Simulation summary

* TiTaMnIr (F4̄3m), (110) slab, 6.5 Å film: DFT-PBEsol (remark: doubtful) spin polarization P close to the Fermi level -42.77 %, largest single-site spin moment (m_max) 1.347 Bohr magnetons
* BeAg2SnTe4 (I-42m): DFT-r2SCAN lattice constant a 6.087 angstrom, cell parameter along the c axis 13.10 angstrom, density 5.841 g/cm^3, nearest-neighbor distance averaged over all atoms 2.598 angstrom, separation of the closest pair of atoms 2.486 angstrom